{"formula": "SrNi₃Ge₂", "sg": "C2/m, #12", "xc": "r²SCAN", "nearest neighbours (Ni–Ge) [Å]": 2.31, "nearest neighbours (Sr–Ge) [Å]": 3.19}
{"formula": "TaCoRh", "sg": "P6₃/mmc, #194", "xc": "r²SCAN", "nearest neighbours (Ta–Co) [Å]": 2.45, "nearest neighbours (Rh–Rh) [Å]": 2.65}
{"formula": "Pd13Si2", "sg": "P-1", "xc": "r²SCAN", "nearest neighbours (Pd–Si) [Å]": 2.34, "nearest neighbours (Pd–Pd) [Å]": 2.65}
{"formula": "osmium disilicide (OsSi₂)", "sg": "C2/m, #12", "xc": "r²SCAN", "nearest neighbours (Si–Si) [Å]": 2.28, "nearest neighbours (Os–Si) [Å]": 2.44}
{"formula": "LuCo6Ge6", "sg": "P6/mmm", "xc": "r²SCAN", "nearest neighbours (Co–Ge) [Å]": 2.42, "nearest neighbours (Ge–Ge) [Å]": 2.42, "nearest neighbours (Lu–Ge) [Å]": 2.66}
{"formula": "Ba3Cu", "sg": "Cmcm", "xc": "r2SCAN+rVV10", "nearest neighbours (Ba–Cu) [Å]": 3.17}
{"formula": "Mg₅PdAu₂Sn₂", "sg": "P4/mbm, #127", "xc": "r²SCAN", "nearest neighbours (Mg–Au) [Å]": 2.71, "nearest neighbours (Mg–Pd) [Å]": 2.73, "nearest neighbours (Au–Sn) [Å]": 2.86}
{"formula": "Tl₂CaSnO₆", "sg": "R3, #146", "xc": "r²SCAN", "nearest neighbours (Sn–O) [Å]": 2.07, "nearest neighbours (Tl–O) [Å]": 2.18, "nearest neighbours (Ca–O) [Å]": 2.28}
{"formula": "Rb₂Ga₂P₂S₉", "sg": "Pmn2₁, #31", "xc": "r2SCAN+rVV10", "nearest neighbours (P–S) [Å]": 1.97, "nearest neighbours (Ga–S) [Å]": 2.21, "nearest neighbours (Rb–S) [Å]": 3.39}
{"formula": "ErFe₆Ge₆", "sg": "P6/mmm, #191", "xc": "r²SCAN", "nearest neighbours (Fe–Ge) [Å]": 2.51, "nearest neighbours (Ge–Ge) [Å]": 2.52, "nearest neighbours (Er–Ge) [Å]": 2.81}
{"formula": "Ca₂Pd₄AuGa₃", "sg": "P4̄m2, #115", "xc": "r²SCAN", "nearest neighbours (Pd–Ga) [Å]": 2.43, "nearest neighbours (Pd–Au) [Å]": 2.70, "nearest neighbours (Ca–Pd) [Å]": 3.05}
{"formula": "Ti2Ta2Co", "sg": "I4/mmm", "xc": "r²SCAN", "nearest neighbours (Ti–Co) [Å]": 2.65, "nearest neighbours (Ti–Ta) [Å]": 2.82}